Computed values

Compound & Symmetry & Theory & Result & experiment \\
\hline
Cu2 Hg1 Si1 Te4 & I$\bar{4}$ & DFT-r2SCAN & ρ$_{calc}$ 6.41 g cm⁻³; energy relative to competing phases 19 meV per atom; cohesive energy of the solid 2.88 eV atom⁻¹ & Cu2 Hg1 Si1 Te4 (stannite, I-42m): density = 6.551 g/cm³ (300 K, X-ray) \\
Sr2CoSbO6 & P-1 & r²SCAN+U & ρ$_{calc}$ 6.06 g cm⁻³; energy relative to competing phases 5 meV per atom & - \\
Hf3InP2 & P63/mmc & DFT-r2SCAN & ρ$_{calc}$ 10.00 g cm⁻³; cohesive energy of the solid 5.72 eV atom⁻¹; N(E$_{F}$) 0.54 per eV per atom & - \\
Bi2 S5 Sn1 Sr1 & P3m1 & DFT-r2SCAN & ρ$_{calc}$ 5.39 g cm⁻³; energy relative to competing phases 69 meV per atom; cohesive energy of the solid 3.55 eV atom⁻¹ & - \\
N1 Ta3 & Immm & rev-vdW-DF2 & ρ$_{calc}$ 15.73 g cm⁻³; energy relative to competing phases 114 meV per atom; N(E$_{F}$) 0.81 per eV per atom & - \\
HgZnO2 & R-3m & DFT-r2SCAN & ρ$_{calc}$ 9.20 g cm⁻³; energy relative to competing phases 58 meV per atom; cohesive energy of the solid 2.87 eV atom⁻¹ & - \\
Ge1 Si2 & P$\bar{3}$m1 & r²SCAN+rVV10 & ρ$_{calc}$ 3.43 g cm⁻³; energy relative to competing phases 8 meV per atom; cohesive energy of the solid 4.56 eV atom⁻¹ & - \\
C4 Ga1 Ta4 & I4/m & DFT-PBEsol & ρ$_{calc}$ 12.89 g cm⁻³; energy relative to competing phases 330 meV per atom; N(E$_{F}$) 0.41 per eV per atom & - \\
Cd1 Na4 Tl3 & P$\bar{4}$m2 & DFT-r2SCAN & ρ$_{calc}$ 6.68 g cm⁻³; energy relative to competing phases -11 meV per atom; cohesive energy of the solid 1.63 eV atom⁻¹; N(E$_{F}$) 0.25 per eV per atom & - \\
B3 Ru1 & P$\bar{6}$m2 & DFT-r2SCAN & ρ$_{calc}$ 6.74 g cm⁻³; energy relative to competing phases 72 meV per atom; cohesive energy of the solid 6.38 eV atom⁻¹; N(E$_{F}$) 0.56 per eV per atom & - \\
Ag1 Te2 Y1 & P$\bar{4}$2$_{1}$m & r²SCAN+rVV10 & ρ$_{calc}$ 6.39 g cm⁻³; energy relative to competing phases 2 meV per atom; cohesive energy of the solid 4.20 eV atom⁻¹ & density = 6.45 g/cm³ (tetragonal, AgGdTe2 type, X-ray) \\
Bi7 Te1 & P$\bar{3}$m1 & r²SCAN+rVV10 & ρ$_{calc}$ 9.35 g cm⁻³; energy relative to competing phases 2 meV per atom; cohesive energy of the solid 2.60 eV atom⁻¹; N(E$_{F}$) 0.06 per eV per atom & - \\
Ca2B5C7 & Pmm2 & DFT-r2SCAN & ρ$_{calc}$ 2.23 g cm⁻³; energy relative to competing phases 89 meV per atom; cohesive energy of the solid 6.57 eV atom⁻¹; N(E$_{F}$) 0.24 per eV per atom & - \\
Au4 Ca1 Mg1 O8 & I$\bar{4}$ & DFT-r2SCAN & ρ$_{calc}$ 9.42 g cm⁻³; energy relative to competing phases 15 meV per atom; cohesive energy of the solid 3.96 eV atom⁻¹ & - \\
zinc-blende aluminium arsenide & - & r²SCAN+rVV10 & ρ$_{calc}$ 3.72 g cm⁻³; energy relative to competing phases -608 meV per atom; cohesive energy of the solid 4.01 eV atom⁻¹ & density = 3.76 g/cm³ (cubic, 300 K), cohesive energy = 3.86 eV per atom \\
Ca2 Ni1 O4 & Pbam & DFT-r2SCAN & ρ$_{calc}$ 4.17 g cm⁻³; energy relative to competing phases 81 meV per atom; cohesive energy of the solid 5.10 eV atom⁻¹ & - \\